Cl2 K3 Rb1 S3 (Pmn21) | DD-r2SCANH with spin-orbit coupling | difference between the lowest direct and fundamental band gaps (E_dir − Eg) in DD-r2SCANH: 0.08 eV
N2 Sb1 Th2 (I4/mmm) | r2SCAN | mass per unit volume: 8.94 g/cc | E_compound − E_competing phases: -28 meV/atom | cohesive energy per atom: 6.55 eV/atom | DOS at the Fermi level: 0.18 per eV per atom; vs measured: density 9.17 g/cm³ ((Na0.25Bi0.75)2O2Cl type, X-ray density)